ωB97X-D3(BJ) gives gaseous HfCl4 (name: hafnium tetrachloride) a Hirshfeld charge on the Hf atom of 0.66 e and a Hirshfeld charge on each Cl atom of -0.16 e.
ωB97X-D3(BJ) gives gaseous HfF4(SMe2)⁺ (doublet, in loosely held pieces, cation of: (dimethyl sulfide)tetrafluorohafnium) a Hirshfeld charge on the Hf atom of 1.09 e, a least positive Hirshfeld charge on one F atom of -0.27 e, a most positive Hirshfeld charge on one F atom of -0.25 e, a Hirshfeld spin population on the Hf atom of 0.00, a lowest Hirshfeld spin population on one F atom of 0.00 and a highest Hirshfeld spin population on one F atom of 0.03.
ωB97X-D3(BJ) gives gaseous HfCl(NMe2)3⁺ (doublet, cation of: chlorotris(dimethylamido)hafnium) a Hirshfeld charge on the Hf atom of 0.74 e, a Hirshfeld charge on the Cl atom of -0.18 e, a least positive Hirshfeld charge on one dimethylamido ligand of 0.00 e, a most positive Hirshfeld charge on one dimethylamido ligand of 0.41 e, a Hirshfeld spin population on the Hf atom of -0.01 and a Hirshfeld spin population on the Cl atom of 0.00.
ωB97X-D3(BJ) predicts that gaseous HfCp2(OH)2⁻ (doublet, anion of: bis(cyclopentadienyl)dihydroxohafnium) (remark: more diffuse functions might bind the anion more; the ion is at best metastable) has a Hirshfeld charge on the Hf atom of 0.49 e, a Hirshfeld charge on each cyclopentadienyl ligand of -0.40 e, a Hirshfeld charge on each hydroxo ligand of -0.35 e, a Hirshfeld spin population on the Hf atom of 0.48, a Hirshfeld spin population on each cyclopentadienyl ligand of 0.22 and a lowest Hirshfeld spin population on one hydroxo ligand of 0.03.
ωB97X-D3(BJ) predicts that gaseous Hf(OMe)4(PH3)⁺ (doublet, rearranged, cation of: tetramethoxo(phosphine)hafnium) has a Hirshfeld charge on the Hf atom of 0.83 e and a Hirshfeld spin population on the Hf atom of 0.04.
ωB97X-D3(BJ) predicts that gaseous HfCl3(OCH2CF3)⁺ (doublet, rearranged, cation of: trichloro(2,2,2-trifluoroethoxo)hafnium) has a Hirshfeld charge on the Hf atom of 0.79 e, a least positive Hirshfeld charge on one Cl atom of -0.09 e, a most positive Hirshfeld charge on one Cl atom of 0.08 e, a Hirshfeld spin population on the Hf atom of 0.00, a lowest Hirshfeld spin population on one Cl atom of 0.00 and a highest Hirshfeld spin population on one Cl atom of 0.51.
ωB97X-D3(BJ) predicts that gaseous Hf(OEt)4⁺ (doublet, cation of: tetraethoxohafnium) has a Hirshfeld charge on the Hf atom of 0.91 e, a least positive Hirshfeld charge on one ethoxo ligand of -0.10 e, a most positive Hirshfeld charge on one ethoxo ligand of 0.40 e, a Hirshfeld spin population on the Hf atom of 0.01, a lowest Hirshfeld spin population on one ethoxo ligand of 0.00 and a highest Hirshfeld spin population on one ethoxo ligand of 0.95.
ωB97X-D3(BJ) predicts that gaseous HfEtCl (name: chloro(ethyl)hafnium) has a Hirshfeld charge on the Hf atom of 0.40 e, a Hirshfeld charge on the ethyl ligand of -0.17 e and a Hirshfeld charge on the Cl atom of -0.23 e.
ωB97X-D3(BJ) predicts that gaseous HfCl4(AsH3) (name: (arsine)tetrachlorohafnium) has a Hirshfeld charge on the Hf atom of 0.55 e, a least positive Hirshfeld charge on one Cl atom of -0.20 e, a most positive Hirshfeld charge on one Cl atom of -0.19 e and a Hirshfeld charge on the arsine ligand of 0.22 e.
ωB97X-D3(BJ) gives gaseous HfClBr2⁺ (singlet, cation of: dibromochlorohafnium) a Hirshfeld charge on the Hf atom of 0.98 e, a Hirshfeld charge on the Cl atom of -0.03 e and a Hirshfeld charge on each Br atom of 0.03 e.
ωB97X-D3(BJ) gives gaseous Hf(MeCp)Me⁺ (doublet, cation of: methyl(methylcyclopentadienyl)hafnium) a Hirshfeld charge on the Hf atom of 0.85 e, a Hirshfeld charge on the methylcyclopentadienyl ligand of 0.25 e, a Hirshfeld charge on the methyl ligand of -0.10 e, a Hirshfeld spin population on the Hf atom of 0.87, a Hirshfeld spin population on the methylcyclopentadienyl ligand of 0.12 and a Hirshfeld spin population on the methyl ligand of 0.02.
ωB97X-D3(BJ) predicts that gaseous HfCl (name: hafnium monochloride) has a Hirshfeld charge on the Hf atom of 0.20 e, a Hirshfeld charge on the Cl atom of -0.20 e, a Hirshfeld spin population on the Hf atom of 1.00 and a Hirshfeld spin population on the Cl atom of 0.00.
ωB97X-D3(BJ) predicts that gaseous Hf(SH)3⁺ (singlet, cation of: tris(sulfanyl)hafnium) has a Hirshfeld charge on the Hf atom of 0.90 e and a Hirshfeld charge on each sulfanyl ligand of 0.03 e.
ωB97X-D3(BJ) gives gaseous Hf(CH2SiMe3)Cl3 (name: trichloro(trimethylsilylmethyl)hafnium) a Hirshfeld charge on the Hf atom of 0.67 e, a Hirshfeld charge on the trimethylsilylmethyl ligand of -0.12 e and a Hirshfeld charge on each Cl atom of -0.18 e.
ωB97X-D3(BJ) predicts that gaseous Hf(NHMe)4 (name: tetrakis(methylamido)hafnium) has a Hirshfeld charge on the Hf atom of 0.73 e, a least positive Hirshfeld charge on one methylamido ligand of -0.19 e and a most positive Hirshfeld charge on one methylamido ligand of -0.16 e.
ωB97X-D3(BJ) predicts that gaseous HfF4⁻ (doublet, anion of: hafnium tetrafluoride) has a Hirshfeld charge on the Hf atom of 0.46 e, a Hirshfeld charge on each F atom of -0.36 e, a Hirshfeld spin population on the Hf atom of 0.92 and a Hirshfeld spin population on each F atom of 0.02.